First-principles data

compound & case & theory & remark & result \\
\hline
Ga2Cl6 adsorbed on α-cristobalite SiO2(101) with 4.9 single silanols per nm² & coverage 0.61 per nm², intact & r2SCAN+rVV10 & partly dissociated, with a bond stretched by over 18% & d$_{min}$(Ga_ads-O_surf) 1.98 angstrom; closest H···Cl hydrogen-bonding contact, surface O-H as donor 2.21 angstrom; largest change in gallium-chlorine bond length on adsorption 1.404 angstrom \\
Cu diffusion along the Σ7 (321)[-111] symmetric tilt grain boundary in fcc Al & - & RPBE & the same calculation in r2SCAN missed its lab check & [-111] diffusion activation energy, migration plus any defect formation 0.86 eV; [1-45] diffusion activation energy, migration plus any defect formation 0.86 eV; activation energy difference relative to bulk diffusion, along the easiest direction -0.28 eV; ΔQ + E$_{seg}$ for the direction of lowest activation energy, with ΔQ = Q$_{gb}$ − Q$_{bulk}$ -0.62 eV \\
the reaction AlHCl* → AlH* + Cl* on Al-terminated Al3Ti(110) & - & rev-vdW-DF2 & this method puts whole depositions too far uphill & reaction energy E$_{rxn}$, non-interacting separate adsorbates 0.30 eV \\
polar orthorhombic (Pca21) ZrO2 with In on 3.12% of the cation sites and Ta on 3.12% of the cation sites & stress-free, one quasi-random Zr30InTaO64 cell & DFT-LDA & not checked against measurements & average high-frequency dielectric constant ε$_∞$ 5.51 \\